We ran hybrid DFT (HSE06) on In_Ga in GaAl3N2P2 in P3m1, #156 (substituted fraction x = 1/4) (remark: doubtful: it includes the strain energy of another functional's geometry) and found that its substitution energy is 0.6 eV.

We ran SevenNet-0 (machine-learned potential) on V_Hg^0 (site 1 of 3) in Hg5O4Cl2 in Ibam, #72 (44-atom supercell, elemental reference states) and found that its defect formation energy is 2.1 eV.

We ran DFT (r2SCAN) on P_i^0 in In8P7As in Pmmm, #47 (32-atom supercell, elemental reference states) and found that its defect formation energy is 0.8 eV.

When Ti3Nb3Ta2C6 in Pm is calculated with rev-vdW-DF2 (remark: doubtful: it includes the strain energy of another functional's geometry), the energy relative to the composition-weighted average of Ti3TaC3 and Nb3TaC3 in their Cmcm forms is -11.00 meV atom⁻¹.